{"formula": "the gas-phase ligand exchange B(CH3)3 + Si(CH3)3(N(CH3)2) → B(CH3)2(N(CH3)2) + Si(CH3)4", "xc": "ωB97X-D3(BJ)", "reacting B-C bond length in reactant 1 [angstrom]": 1.58, "MBO of the reacting B–C bond in reactant 1": 1.19, "Hirshfeld charge q_B in reactant 1 [e]": 0.20, "second reactant's reacting Si–N bond length [angstrom]": 1.74, "Mayer bond order (MBO) of the reactive Si–N bond in the second reactant": 1.07, "Si Hirshfeld charge (reactant 2) [e]": 0.41}
{"formula": "B(CH3)3 + PH3 → CH3B(CH3)PH2 + CH4 (gas-phase protonolysis)", "xc": "ωB97X-D3(BJ)", "reacting B-C bond length in reactant 1 [angstrom]": 1.58, "MBO of the reacting B–C bond in reactant 1": 1.19, "Hirshfeld charge q_B in reactant 1 [e]": 0.20, "second reactant's reacting H–P bond length [angstrom]": 1.42, "Mayer bond order (MBO) of the reactive H–P bond in the second reactant": 0.98}